Computed values

MS1 gives monoclinic Cu₂In₂STeSe₂ (C2) an energy of mixing from Cu2In2SSe3 and Cu2In2STe3 in the C2 structure of 5.375 meV/atom.